Relaxed structures from a DFT study of interstitial H near the interface of amorphous SiO2 on β-Ga2O3(010)

They can include metastable forms and reference structures, such as a clean host or a free molecule. Learned potentials proposed many of the starting structures, and made any amorphous part.

A periodic cell (Ga64HO176Si40, net moment 1 μB), relaxed in HSE06:
281
Lattice="12.2476 0 0 -2.7362 11.2917 0 0 0 24.9266" pbc="T T T"
H 0.582 6.574 0.041
O 1.163 3.051 0.088
O 9.996 2.776 0.382
O 8.801 5.146 0.365
Ga 0.052 4.392 0.523
Ga 6.742 5.161 0.547
O 7.655 10.537 0.537
Ga 9.717 6.798 0.632
Ga 4.111 0.9 0.693
O 6.12 1.378 0.823
O 5.308 4.185 0.785
O 4.815 7.137 0.816
O 8.372 8.112 0.838
O 4.03 9.677 0.799
O 0.81 6.098 0.858
Ga 2.953 6.388 0.942
O 0.387 8.73 0.92
O 2.207 0.656 1.038
Ga 5.613 10.428 1.016
Ga -2.191 11.264 1.049
O -0.774 4.135 2.173
O -1.556 6.868 2.18
Ga 2.933 9.542 2.205
O -2.247 9.838 2.233
O -0.012 1.238 2.322
Ga 4.411 3.885 2.264
O 6.993 5.933 2.302
Ga 0.392 7.519 2.293
Ga 7.081 1.569 2.406
O 3.776 2.151 2.352
O 7.833 3.254 2.376
Ga 9.713 3.436 2.417
O 3.093 5.182 2.396
Ga 5.736 7.269 2.416
O 2.409 7.703 2.369
O 6.36 9.017 2.41
O 1.792 10.951 2.363
O 8.364 0.247 2.529
Ga 1.893 1.795 2.47
Ga 8.268 9.141 2.547
Ga 0.266 4.349 3.727
Ga -1.099 9.986 3.748
Ga 11.229 0.943 3.805
O 10.006 2.296 3.848
O 1.517 3.016 3.828
Ga 7.213 4.604 3.762
O 9.226 4.842 3.783
O 0.834 6.11 3.791
Ga 9.827 6.597 3.791
O 0.055 8.584 3.832
O 3.951 9.656 3.832
O 2.271 0.444 3.899
Ga 4.304 0.699 3.881
O 6.106 1.349 3.926
O 5.383 4.039 3.852
Ga 2.869 6.377 3.894
O 4.734 6.964 3.897
O 8.57 7.934 3.911
O 7.827 10.497 3.917
Ga 5.768 10.257 3.956
Ga 1.784 1.756 5.346
O -0.701 4.091 5.273
O 6.993 5.736 5.342
O -1.462 6.774 5.344
O -2.061 9.751 5.331
O -0.044 1.137 5.356
Ga 7.115 1.484 5.446
O 3.755 2.022 5.37
O 7.735 3.227 5.352
Ga 9.706 3.487 5.359
Ga 4.378 3.794 5.389
O 3.139 5.162 5.387
Ga 5.755 7.085 5.428
Ga 0.369 7.392 5.372
O 2.342 7.654 5.364
O 6.328 8.875 5.394
Ga 8.338 9.149 5.424
Ga 2.963 9.418 5.352
O 1.735 10.779 5.4
O 8.309 0.096 5.47
O 9.967 2.233 6.809
O 1.54 2.919 6.827
Ga 0.313 4.276 6.792
O 9.216 4.759 6.819
O 2.288 0.389 6.9
Ga 4.258 0.641 6.921
Ga 11.192 0.886 6.865
O 6.069 1.234 6.935
O 5.356 3.947 6.949
Ga 7.208 4.518 6.852
O 0.893 6.029 6.871
Ga 2.907 6.29 6.937
Ga 9.768 6.534 6.866
O 8.569 7.921 6.864
O 0.122 8.511 6.926
O 3.931 9.575 6.917
Ga -1.061 9.903 6.879
Ga 5.783 10.141 6.923
O 7.822 10.429 6.897
O 4.765 6.878 6.953
Ga 1.768 1.714 8.284
O 7.732 3.1 8.318
Ga 9.738 3.35 8.318
O -0.677 3.975 8.3
O 8.281 0.049 8.431
O -0.022 1.005 8.383
O 3.134 5.098 8.438
O 7.084 5.693 8.376
O -1.496 6.653 8.415
Ga 0.352 7.258 8.444
O 2.335 7.601 8.412
O 6.31 8.833 8.406
Ga 8.325 9.105 8.368
O -2.063 9.649 8.406
Ga 7.038 1.39 8.484
O 3.744 2.01 8.465
Ga 5.81 7.019 8.492
Ga 2.931 9.368 8.459
O 1.718 10.755 8.483
Ga 4.432 3.801 8.583
O 9.314 4.575 9.746
O 10.095 2.108 9.823
O 1.425 2.763 9.814
Ga 0.272 4.182 9.838
O 8.508 7.809 9.773
Ga 11.264 0.749 9.938
Ga 7.359 4.368 9.864
O 0.887 5.899 9.916
Ga 9.703 6.396 9.904
Ga 5.774 10.145 9.87
O 7.802 10.372 9.869
O 2.268 0.186 9.984
Ga 4.185 0.718 9.954
O 6.008 1.212 10.007
O 5.514 4.122 10.048
Ga 2.88 6.297 9.955
O 4.773 6.884 9.982
O -0.065 8.232 10.039
O 3.917 9.61 9.987
Ga -1.085 9.708 9.964
O 7.856 3.093 11.212
Ga 1.756 1.627 11.262
Ga 9.723 3.192 11.298
O 3.481 5.051 11.319
Ga 5.297 5.742 11.344
O 2.375 7.546 11.321
Ga 8.118 8.746 11.319
O 3.594 1.867 11.406
O -0.651 3.817 11.421
O 7.229 5.714 11.375
O 9.888 9.581 11.399
O 8.14 0.122 11.492
O 6.305 9.171 11.507
O 0.055 0.814 11.598
Ga 6.977 1.559 11.556
Ga 3.048 9.201 11.596
O 9.839 6.158 11.704
Ga 0.585 7.155 11.659
O 1.598 10.348 11.873
Ga 3.44 3.509 12.178
O 1.636 3.147 12.542
Si 8.398 6.23 12.473
Si -2.266 10.763 12.506
Si 5.55 10.176 12.581
O -0.074 8.47 12.744
Si 0.294 4.119 12.772
O 0.599 5.664 12.756
O 8.117 7.756 12.838
O 9.816 2.318 12.892
O -0.727 11.047 12.893
O 5.91 1.549 12.985
O 4.154 9.544 12.984
Si 0.517 9.917 13.023
O 5.098 6.245 13.107
O 4.596 3.742 13.711
O 9.011 10.434 13.707
O 8.476 5.27 13.761
O 6.418 10.658 13.827
O -0.388 3.463 14.073
Si 5.728 2.534 14.196
Si 10.523 2.565 14.301
Si 4.554 5.381 14.306
O 7.078 3.26 14.6
O 1.003 9.964 14.566
Si 7.77 10.881 14.666
O 3.013 5.546 14.788
O 10.793 1.13 15.022
Si 8.284 4.257 14.992
O 9.596 3.406 15.311
O 5.064 1.796 15.441
O 5.523 5.406 15.563
O 1.298 7.477 15.624
Si 1.228 9.089 15.901
O 7.667 9.941 15.958
Si 2.362 6.326 16.066
O 7.941 5.018 16.363
O 6.987 7.416 16.361
O 2.639 9.544 16.541
Si 6.62 5.887 16.643
O 5.171 9.287 16.642
O 3.623 7.115 16.725
Si 6.732 8.934 16.803
Si 4.636 1.975 16.972
O 0.118 9.418 17.029
O 3.121 1.438 17.071
O 1.707 5.247 17.104
Si 3.807 8.659 17.2
O 4.719 3.532 17.412
O 5.583 1.138 17.979
O 6.112 5.583 18.152
O 0.835 1.806 18.33
O 10.552 1.945 18.351
O 7.03 9.008 18.368
Si 2.362 1.341 18.491
O 8.002 1.875 18.504
O 8.885 10.824 18.508
Si 1.137 5.426 18.632
Si -0.024 9.623 18.631
Si 5.309 4.303 18.724
O -0.473 5.31 18.658
O 3.698 8.6 18.817
Si 11.784 1.088 18.927
O 1.611 6.916 18.993
O -0.43 11.125 19.009
O -1.177 8.614 19.096
Si 6.54 1.688 19.165
Si 9.305 2.537 19.176
O 9.447 4.14 19.201
Si 7.894 9.87 19.385
O 3.141 2.29 19.528
O 1.324 9.389 19.487
O 6.151 3.214 19.574
Si 2.368 8.17 19.646
O 4.144 4.761 19.734
Si 10.58 5.155 19.737
O 1.649 4.398 19.782
O 9.811 6.537 19.98
Si 3.027 3.716 20.297
Si 10.112 8.083 20.259
O 8.72 8.863 20.312
O 6.95 10.76 20.343
O 6.455 0.695 20.422
O 11.702 1.075 20.56
O 9.321 2.049 20.724
Si 10.205 0.771 21.183
O -0.986 4.716 21.152
O 2.689 7.796 21.165
O -1.45 8.308 21.694
Si 5.77 0.363 21.856
O 4.257 0.91 21.852
O 3.24 3.382 21.863
O 3.242 10.09 22.179
Si 11.134 4.149 22.638
Si 2.938 8.553 22.568
O 10.071 0.503 22.723
Si 3.443 1.994 22.766
O -0.323 2.746 22.794
O 1.918 1.43 22.927
O 9.541 3.901 22.921
O 6.564 1.208 22.978
O 4.202 7.754 23.224
Si -1.793 8.642 23.218
O 8.927 9.252 23.416
O 1.627 8.388 23.509
Si 0.748 2.054 23.796
O -0.732 9.722 23.758
O -0.641 5.016 23.902
O 6.485 6.282 24.024
O -1.731 7.304 24.076
O 4.053 2.19 24.214
Si 5.413 7.456 24.226
O 6.308 8.852 24.229
Ga 10.211 0.976 24.43
Si 7.036 1.597 24.426
O 7.527 3.167 24.374
Si 9.023 3.768 24.418
O -0.142 0.833 24.482
Si 0.74 9.427 24.451
O 1.591 10.751 24.52
Si 7.854 9.139 24.584
O 8.368 0.703 24.801

A periodic cell (Ga64HO176Si40, charge -1), relaxed in HSE06:
281
Lattice="12.2476 0 0 -2.7362 11.2917 0 0 0 24.9266" pbc="T T T"
O 1.185 3.124 0.131
O 8.714 5.114 0.331
O 9.934 2.725 0.434
Ga 6.722 5.247 0.546
Ga 9.746 6.718 0.518
Ga 0.112 4.501 0.62
O 7.832 10.549 0.575
Ga 4.093 0.881 0.681
O 6.125 1.302 0.814
O 5.418 4.111 0.8
O 8.41 8.081 0.806
O 3.922 9.65 0.771
Ga 2.79 6.231 0.949
O 4.743 7.141 0.854
O 2.178 0.65 1.022
O 0.493 8.78 0.964
Ga 5.527 10.339 1.002
Ga -2.237 11.25 1.02
O 0.911 6.005 1.153
O -1.587 6.823 2.102
O -0.799 4.079 2.226
Ga 0.393 7.444 2.213
Ga 2.854 9.471 2.193
O -2.233 9.82 2.225
O -0.021 1.213 2.327
O 3.782 2.125 2.343
Ga 4.466 3.845 2.253
O 6.963 5.951 2.324
Ga 7.075 1.534 2.394
O 7.833 3.213 2.406
Ga 9.713 3.372 2.428
O 3.184 5.141 2.43
Ga 5.67 7.26 2.43
O 2.431 7.639 2.397
O 6.351 8.999 2.381
O 1.769 10.926 2.354
O 8.35 0.199 2.495
Ga 1.882 1.778 2.455
Ga 8.282 9.11 2.512
Ga 0.261 4.316 3.742
Ga 7.217 4.593 3.749
Ga 9.826 6.565 3.735
Ga -1.072 9.941 3.709
Ga 11.23 0.903 3.807
O 1.519 2.98 3.834
O 9.213 4.812 3.792
O 0.043 8.502 3.785
O 3.941 9.631 3.81
O 2.275 0.412 3.894
Ga 4.298 0.671 3.865
O 6.105 1.309 3.92
O 9.982 2.235 3.874
O 5.41 3.993 3.867
O 0.872 6.039 3.925
Ga 2.867 6.335 3.895
O 4.727 6.951 3.94
O 8.575 7.908 3.886
Ga 5.763 10.23 3.931
O 7.824 10.458 3.908
Ga 1.785 1.726 5.332
O -0.712 4.039 5.292
O -1.476 6.735 5.311
Ga 0.371 7.34 5.342
Ga 2.974 9.385 5.338
O -2.046 9.72 5.304
O -0.042 1.101 5.36
Ga 7.116 1.454 5.434
O 3.762 1.991 5.378
O 7.737 3.193 5.38
Ga 9.699 3.451 5.361
Ga 4.391 3.765 5.392
O 3.162 5.13 5.41
O 7 5.709 5.356
Ga 5.766 7.06 5.443
O 2.354 7.628 5.399
O 6.335 8.85 5.393
Ga 8.35 9.122 5.392
O 1.735 10.742 5.391
O 8.31 0.065 5.454
O 9.96 2.198 6.826
O 1.539 2.889 6.824
Ga 0.312 4.247 6.794
O 9.217 4.728 6.835
Ga 9.769 6.505 6.836
O 8.575 7.899 6.847
O 2.291 0.359 6.902
Ga 4.259 0.614 6.898
Ga 11.194 0.862 6.865
O 6.071 1.202 6.929
Ga 7.21 4.488 6.852
O 0.893 5.996 6.905
Ga 2.908 6.276 6.927
O 0.112 8.47 6.905
O 3.939 9.556 6.911
Ga -1.058 9.872 6.851
Ga 5.792 10.116 6.903
O 7.83 10.403 6.894
O 5.362 3.917 6.963
O 4.774 6.859 6.97
Ga 1.77 1.691 8.274
O 7.73 3.075 8.337
Ga 9.736 3.332 8.316
O -0.677 3.947 8.308
Ga 8.332 9.081 8.344
O 8.288 0.026 8.421
O -0.02 0.983 8.388
O 3.138 5.085 8.446
O 7.087 5.667 8.388
O -1.504 6.629 8.399
Ga 0.347 7.233 8.423
O 2.334 7.586 8.42
O 6.319 8.812 8.407
Ga 2.933 9.349 8.445
O -2.059 9.63 8.39
Ga 7.041 1.364 8.473
O 3.743 1.993 8.469
Ga 5.817 6.997 8.498
O 1.719 10.735 8.476
Ga 4.43 3.784 8.586
O 10.09 2.087 9.831
O 1.431 2.745 9.811
Ga 0.277 4.165 9.837
O 9.315 4.553 9.757
O 8.511 7.794 9.761
Ga 4.186 0.703 9.937
Ga 11.263 0.733 9.937
Ga 7.352 4.348 9.867
O 0.883 5.883 9.93
Ga 2.881 6.289 9.945
Ga 9.701 6.377 9.89
Ga -1.083 9.69 9.946
Ga 5.776 10.12 9.853
O 7.808 10.35 9.874
O 2.272 0.166 9.987
O 6.009 1.194 10.001
O 4.777 6.876 9.989
O -0.07 8.21 10.025
O 3.918 9.596 9.978
O 5.506 4.106 10.063
O 7.85 3.086 11.226
Ga 1.761 1.612 11.255
Ga 9.72 3.185 11.292
O 3.474 5.046 11.325
Ga 5.29 5.735 11.349
O 2.377 7.532 11.321
Ga 8.117 8.747 11.295
O 3.599 1.852 11.407
O -0.647 3.801 11.423
O 7.221 5.702 11.387
O 9.895 9.568 11.392
O 8.139 0.114 11.486
Ga 6.972 1.548 11.55
O 6.298 9.157 11.499
O 0.06 0.801 11.598
Ga 0.585 7.132 11.641
Ga 3.052 9.186 11.584
O 9.835 6.15 11.696
O 1.602 10.333 11.861
Ga 3.443 3.498 12.168
O 1.641 3.133 12.542
Si 8.397 6.232 12.468
Si -2.26 10.748 12.498
Si 5.548 10.167 12.569
O -0.068 8.45 12.733
Si 0.299 4.105 12.77
O 0.599 5.651 12.763
O 8.119 7.762 12.822
O 9.813 2.319 12.892
O -0.721 11.028 12.891
O 5.909 1.553 12.985
O 4.152 9.54 12.977
Si 0.521 9.898 13.007
O 5.068 6.26 13.107
O 4.599 3.755 13.71
O 9.019 10.432 13.706
O 8.477 5.29 13.772
O 6.422 10.649 13.812
O -0.383 3.451 14.074
Si 5.728 2.546 14.19
Si 10.522 2.564 14.298
Si 4.544 5.394 14.312
O 1.015 9.95 14.548
O 7.078 3.271 14.596
Si 7.771 10.878 14.654
O 3.006 5.532 14.819
O 10.784 1.127 15.018
Si 8.285 4.264 14.991
O 9.597 3.412 15.306
O 5.056 1.819 15.437
O 5.535 5.452 15.554
O 1.286 7.473 15.635
Si 1.233 9.09 15.892
O 7.663 9.945 15.95
Si 2.337 6.313 16.09
O 7.938 5.009 16.371
O 7.043 7.427 16.405
O 2.647 9.538 16.525
Si 6.632 5.902 16.649
O 5.163 9.242 16.597
O 3.598 7.095 16.754
Si 6.729 8.946 16.802
Si 4.63 2.015 16.967
O 0.132 9.458 17.014
O 3.114 1.483 17.072
O 1.655 5.245 17.125
Si 3.801 8.645 17.197
O 4.709 3.575 17.399
O 5.591 1.188 17.965
O 6.105 5.613 18.153
O 0.828 1.85 18.331
O 10.548 2.077 18.374
O 6.97 9.097 18.371
Si 2.354 1.386 18.494
O 7.997 1.973 18.512
O 8.819 10.922 18.488
Si -0.018 9.662 18.615
Si 5.283 4.344 18.721
O -0.499 5.355 18.741
Si 1.109 5.451 18.664
O 3.694 8.621 18.814
Si 11.756 1.175 18.933
O 1.606 6.944 18.973
O -1.2 8.669 19.042
O -0.42 11.165 18.997
Si 6.533 1.744 19.163
Si 9.29 2.63 19.213
O 9.423 4.23 19.301
Si 7.85 9.957 19.378
O 3.129 2.339 19.528
O 1.317 9.404 19.484
O 6.114 3.257 19.581
Si 2.366 8.186 19.649
O 4.113 4.811 19.718
O 1.628 4.431 19.815
Si 10.56 5.244 19.838
O 9.793 6.636 20.016
Si 10.1 8.187 20.237
Si 3.017 3.757 20.314
O 8.699 8.946 20.27
O 6.446 0.737 20.402
O 6.924 10.828 20.364
O 11.682 1.142 20.563
O 9.293 2.099 20.741
Si 10.191 0.835 21.206
O 2.692 7.773 21.156
O -1.028 4.877 21.28
O -1.442 8.501 21.643
Si 5.738 0.377 21.823
O 4.245 0.971 21.825
O 3.258 3.43 21.872
O 3.164 10.093 22.07
Si 2.901 8.575 22.548
O 10.086 0.587 22.744
Si 11.092 4.225 22.742
Si 3.449 2.036 22.78
O -0.232 2.905 22.797
O 9.518 3.833 22.933
O 6.565 1.126 22.975
O 1.921 1.495 22.951
O 4.208 7.884 23.231
Si -1.869 8.674 23.177
O 8.844 9.28 23.356
O 1.574 8.418 23.452
Si 0.768 2.151 23.829
O 10.335 7.252 23.873
O -0.824 9.675 23.872
O 6.445 6.396 24.048
O -0.869 5.007 24.118
O 4.075 2.208 24.222
O 7.527 3.06 24.341
Si 5.342 7.536 24.303
Si 7.048 1.508 24.421
Si 8.989 3.712 24.433
H 2.989 5.83 24.407
O 6.268 8.95 24.397
Si 0.715 9.42 24.449
O 1.52 10.778 24.443
O -0.136 0.93 24.476
Ga 10.22 0.963 24.482
Si 7.873 9.151 24.613
O 8.376 0.588 24.787
